With MACE-MPA-0+D3(BJ) (machine-learned potential), we obtain for In6AlP5Sb2 [No. 160] (-1.2% isotropic strain within the (0001) plane) an energy relative to the unstrained cell of 2.700 meV/atom and a mean in-plane stress, positive in tension of -1.325 GPa.
With MACE-MPA-0 (machine-learned potential), we obtain for V5Mn4Cu [No. 123] a volume of 12.1 Å³ per atom.
With optB88-vdW, we obtain for CaCuFeGe2 [I-4m2] (+2.4% biaxial strain in the (001) plane, other dimensions held) (remark: not the ground state) a computed band gap of 0.00 eV.
With GAM, we obtain for Ag2CuTiSe4 [No. 82] a density of states within about 0.2 eV of the Fermi level of 0.784 states/eV per atom.